Calculated properties

Pd at the Rh(111)/β-Si3N4(0001) coincidence interface, areal solute density 1/1.56 nm⁻², commensurate 25:3 surface cells, θ = 30°, ε(Si3N4) = 2%, 2%
functional: DFT (r2SCAN)
remark: not checked against measurements; an idealized interface, with no sites tried inside the Si3N4; the host has moments that may be an artifact; the fracture surfaces are metastable
solute segregation energy to the free Rh fracture surface relative to a substitutional site in bulk Rh (negative if bound): -0.45 eV

zirconium at the Σ5 (310)[001] symmetric tilt grain boundary in fcc rhodium, one solute per 0.91 nm² of boundary area
functional: DFT (r2SCAN)
remark: not checked against measurements
ΔE_seg,FS from substitutional bulk Rh, minimum-energy site on either fracture surface, negative if bound: -0.48 eV

Sn at the coincidence heterointerface of Rh(111) on Si-terminated 3C-SiC(111), areal solute density 1/0.75 nm⁻², commensurate 4:3 surface cells, θ = 30°, ε(SiC) = 0.7%, 0.7%
functional: DFT (r2SCAN)
remark: not checked against measurements; an idealized interface, with no sites tried inside the SiC; the conductor would break within itself first; includes a transfer of charge that parted faces wouldn't have
free-surface segregation energy, solute on the SiC fracture surface, referenced to a substitutional site in bulk rhodium (negative if bound): -0.66 eV

Pd at the coincidence interface of Rh(111) with O-terminated α-quartz SiO2(0001), one solute atom per 0.81 nm², matched at 13:4 surface cells, rotated by 13.9°, SiO2 strained by -1.5% and -1.5%
functional: DFT (r2SCAN)
remark: not checked against measurements; an idealized interface, with no sites tried inside the SiO2; the host has moments that may be an artifact; the fracture surfaces are metastable; the bare oxygen-rich face may have a lower form
solute segregation energy to the free Rh fracture surface relative to a substitutional site in bulk Rh (negative if bound): -1.05 eV